| crystal | symmetry | system | method | remark | result |
|---|---|---|---|---|---|
| Pt2AuAg | P2/m, #10 | +1.8% shear strain between [010] and [001] | PBEsol | - | density of states within about 0.2 eV of the Fermi level 0.493 states/eV per atom; energy relative to the unstrained cell 0.828 meV/atom; shear stress 0.939 GPa |
| LiAg7 | Fm-3m, #225 | - | LDA | doubtful: the k-mesh, or the interpolation on it, may be too coarse | density of states within about 0.2 eV of the Fermi level 0.291 states/eV per atom |
| TiNbCN | R3m, #160 | - | PBE+D2 | - | density of states within about 0.2 eV of the Fermi level 0.354 states/eV per atom; mean Fermi velocity 6.158 10⁵ m/s |
| ordered Sn0.375Si0.125Ge0.5 | Amm2, #38 | +1.6% uniaxial strain along [001] | PBE | - | density of states within about 0.2 eV of the Fermi level 0.096 states/eV per atom; energy relative to the unstrained cell 1.337 meV/atom; uniaxial stress, positive in tension 0.971 GPa |
| ordered W0.5Mo0.5Ge0.5Si1.5 | Amm2, #38 | +1% uniaxial strain along [100] | PBE | doubtful | density of states within about 0.2 eV of the Fermi level 0.111 states/eV per atom |
| Ti3PtSi4 | Pm, #6 | +3% biaxial strain in the (001) plane | PBE | - | density of states within about 0.2 eV of the Fermi level 0.706 states/eV per atom; energy relative to the unstrained cell 14.03 meV/atom; mean in-plane stress, positive in tension 4.774 GPa |
| Sn2WCrS8 | - | two-dimensional crystal | PBEsol | doubtful: the average over energy may be far from the value at the Fermi level itself, and can even change the other way | density of states within about 0.2 eV of the Fermi level 0.394 states/eV per atom |
| Sr2ZrNbO6 | P4/mmm | on the lattice of Sr2ZrMnO6 | PBE | - | density of states within about 0.2 eV of the Fermi level 0.187 states/eV per atom |
| Ru5Pt3 | P-6m2 | -2% biaxial strain in the (0001) plane | vdW-DF-C09 | - | density of states within about 0.2 eV of the Fermi level 1.053 states/eV per atom |
| Ga2NP | P-3m1 | - | PBEsol | - | density of states within about 0.2 eV of the Fermi level 0.318 states/eV per atom; mean Fermi velocity 9.370 10⁵ m/s |
| InB4AsSb4 | R3m, #160 | - | AM05 | - | density of states within about 0.2 eV of the Fermi level 0.231 states/eV per atom |
| InGaNAs | R3m, #160 | - | WC | - | density of states within about 0.2 eV of the Fermi level 0.113 states/eV per atom |
| YCo2Si2 | I4/mmm, #139 | - | PBEsol | - | density of states within about 0.2 eV of the Fermi level 0.560 states/eV per atom |
| AgSbSe2 | P4/mmm, #123 | - | PBEsol | - | density of states within about 0.2 eV of the Fermi level 0.275 states/eV per atom; mean Fermi velocity 4.438 10⁵ m/s |
| CaY2CrO6 | R-3 | -3% biaxial strain in the (0001) plane | BLYP | - | density of states within about 0.2 eV of the Fermi level 0.563 states/eV per atom; spin polarisation near the Fermi level 100 %; largest spin moment on one atom 1.859 μB |
| NbWS4 | P-6m2 | - | PBEsol+SOC | - | density of states within about 0.2 eV of the Fermi level 0.446 states/eV per atom |
| TaMoN2 | Imm2, #44 | - | PW91 | - | density of states within about 0.2 eV of the Fermi level 0.358 states/eV per atom; mean Fermi velocity 4.830 10⁵ m/s |
| ordered Sn0.75Si0.25 | R3m, #160 | - | LAK | doubtful | density of states within about 0.2 eV of the Fermi level 0.030 states/eV per atom |
| Nb2SiC | P4/mmm, #123 | +2% biaxial strain in the (001) plane, other dimensions held | PBE | - | density of states within about 0.2 eV of the Fermi level 0.558 states/eV per atom; mean Fermi velocity 5.432 10⁵ m/s; energy relative to the unstrained cell 16.87 meV/atom; mean in-plane stress, positive in tension 9.154 GPa |
| InB2Sb3 | Fmm2, #42 | - | LDA | doubtful | density of states within about 0.2 eV of the Fermi level 0.360 states/eV per atom |
| Ag3Cu3In2 | Pm, #6 | - | PBE | - | density of states within about 0.2 eV of the Fermi level 0.293 states/eV per atom |
| La2MnAlO6 | P4/mmm | at 8 GPa | PBEsol | - | density of states within about 0.2 eV of the Fermi level 0.238 states/eV per atom; spin polarisation near the Fermi level -54.60 %; largest spin moment on one atom 2.640 μB |
| Ta2GeTe | Imm2, #44 | +3% biaxial strain in the (010) plane, other dimensions held | TPSS | - | density of states within about 0.2 eV of the Fermi level 0.263 states/eV per atom; mean Fermi velocity 3.786 10⁵ m/s |
| Ca2Mg2HfScGe4 | Amm2, #38 | +0.8% biaxial strain in the (001) plane | PBEsol+SOC | - | density of states within about 0.2 eV of the Fermi level 0.363 states/eV per atom |